Crystal & Symmetry & System & Functional & Calculated band gap [eV] \\
\hline
Ti3Pb2O8(110) slab & C2/m, #12 & thickness t = 16.0 Å & HSE06 & 3.53 \\
ZrHf5C3O2 & P1, #1 & - & HSE06 & 0.00 \\
YSiTe3 & P-31m & sheet, 1 layer & r²SCAN+rVV10 & 1.28 \\
Mg2SeTe & R-3m, #166 & - & HISS & 1.52 \\
Au3YCa2(010) slab & Cmmm, #65 & thickness t = 7.6 Å & HSE06 & 0.00 \\
BaAg2HfSe4 & I222 & (001) surface, 4.2 Å film & HSE06 & 3.22 \\
HfVSe3Te & Cm & sheet, 2 layers & HSE06+D3(BJ) & 0.00 \\
Y3GeC(100) slab & Cmcm, #63 & thickness t = 3.7 Å & PBEsol & 0.00 \\